DFT results

Ag$_{3}$Br$_{3}$F (Cmcm) by r2SCAN+rVV10 → absorption of a small sphere in water (400 to 700 nm) 5.6 μm²/μm³, absorption of a small sphere in water (700 to 1350 nm) 25 μm²/μm³
YbPt2 (Fd-3m) by r2SCAN meta-GGA → absorption of a small sphere in water (400 to 700 nm) 16 μm²/μm³, absorption of a small sphere in water (700 to 1350 nm) 5.4 μm²/μm³
Ni9IrGa2 (P4/mmm) by r2SCAN meta-GGA → absorption of a small sphere in water (400 to 700 nm) 14 μm²/μm³, absorption of a small sphere in water (700 to 1350 nm) 3.0 μm²/μm³
HfNiRhIn (F-43m) by r2SCAN meta-GGA → absorption of a small sphere in water (400 to 700 nm) 14 μm²/μm³, absorption of a small sphere in water (700 to 1350 nm) 8.0 μm²/μm³
Cu2HgGeTe2Se2 (C2) by r2SCAN+rVV10 → absorption of a small sphere in water (400 to 700 nm) 9.9 μm²/μm³, absorption of a small sphere in water (700 to 1350 nm) 4.2 μm²/μm³
SrMgPdGa (R3m) by r2SCAN meta-GGA → absorption of a small sphere in water (400 to 700 nm) 37 μm²/μm³, absorption of a small sphere in water (700 to 1350 nm) 5.8 μm²/μm³
Ni$_{21}$B$_{6}$Sb$_{2}$ (Fm-3m) by r2SCAN meta-GGA → absorption of a small sphere in water (400 to 700 nm) 17 μm²/μm³, absorption of a small sphere in water (700 to 1350 nm) 5.6 μm²/μm³
Am$_{2}$ZrTiO$_{6}$ (I4/m) by r2SCAN+U → absorption of a small sphere in water (400 to 700 nm) 8.1 μm²/μm³, absorption of a small sphere in water (700 to 1350 nm) 11 μm²/μm³
LaAu$_{9}$Sn$_{2}$ (R-3m) by r2SCAN meta-GGA → absorption of a small sphere in water (400 to 700 nm) 17 μm²/μm³, absorption of a small sphere in water (700 to 1350 nm) 4.9 μm²/μm³
Zr3Ru4Zn (R-3m) by r2SCAN meta-GGA → absorption of a small sphere in water (400 to 700 nm) 8.5 μm²/μm³, absorption of a small sphere in water (700 to 1350 nm) 5.8 μm²/μm³
Sc$_{3}$Ir$_{2}$Ga$_{3}$ (P-62m) by r2SCAN meta-GGA → absorption of a small sphere in water (400 to 700 nm) 18 μm²/μm³, absorption of a small sphere in water (700 to 1350 nm) 3.6 μm²/μm³
Zr2Ti2In (I4/mmm) by r2SCAN meta-GGA → absorption of a small sphere in water (400 to 700 nm) 14 μm²/μm³, absorption of a small sphere in water (700 to 1350 nm) 4.2 μm²/μm³
Y3Cu4Sn2Si2 (Immm) by r2SCAN meta-GGA → absorption of a small sphere in water (400 to 700 nm) 13 μm²/μm³, absorption of a small sphere in water (700 to 1350 nm) 4.9 μm²/μm³
BaZnGa (Cmce) by r2SCAN meta-GGA → absorption of a small sphere in water (400 to 700 nm) 26 μm²/μm³, absorption of a small sphere in water (700 to 1350 nm) 6.1 μm²/μm³
Hf4Cu2AsP (Pm) by r2SCAN meta-GGA → absorption of a small sphere in water (400 to 700 nm) 13 μm²/μm³, absorption of a small sphere in water (700 to 1350 nm) 7.8 μm²/μm³
Zr$_{10}$GaSb$_{6}$ (P-31m) by r2SCAN meta-GGA → absorption of a small sphere in water (400 to 700 nm) 16 μm²/μm³, absorption of a small sphere in water (700 to 1350 nm) 5.3 μm²/μm³